Computed values

[CCSD(T) with measured sublimation enthalpies and rev-vdW-DF2's formation energy of the solid] the reaction 3 Ir(acac)(CO)2(g) + 5/2 Si2H6(g) → Ir3Si5(s) + 3 CH3C(O)CHCCH2(g) + 3/2 CO2(g) + 9/2 CO(g) + 15/2 H2(g) + 3/2 H2O(g), acac: acetylacetonate: reaction enthalpy at 298 K = 0.20 eV